Calculated properties

| Crystal | Symmetry | Functional | Result |
|---|---|---|---|
| (10-11) AgTaO3 surface | R-3c | r²SCAN | surface energy σ 1.00 J/m2 |
| HgMn6O13 | P-1 | r²SCAN+U | rigidity modulus 46 GPa; elastic modulus (E) 121 GPa |
| CsSc4Se6 | Pmm2 | r²SCAN | density 4.20 g cm⁻³; formation energy with respect to competing phases 22 meV atom⁻¹; cohesive energy 4.82 eV/atom; DOS at the Fermi level 0.32 per eV per atom |
| ordered inverse spinel Mg2TiO4 | - | HSE06 | average volume per atom 10.7 Å3/atom |